First-principles data

amorphous SiO<sub>2</sub> surface with an OH density of 4.1 nm⁻², reaction O-H* + MoO2Cl2 → O-MoO2Cl* + HCl at a full inhibitor layer of (diethylamino)trimethylsilane (bound by SiMe3(NEt2) + H* → SiC3H9* + C4H11N; 2.8 per nm²), less one molecule per cell,, 1.45 nm² cell, gas at 10 Pa; transition-state theory on optB88-vdW//r²SCAN+rVV10 (remark: not checked against measurements; one patch of a glass that a learned potential made; the slab has a lower form; with estimated vibrations); log10 of the net rate per site in s⁻¹ at 250 °C, ignoring competing reactions -1.4; log10 of the net rate per site in s⁻¹ at 400 °C, ignoring competing reactions -1.1; log10 of the net rate per site in s⁻¹ at 550 °C, ignoring competing reactions -0.9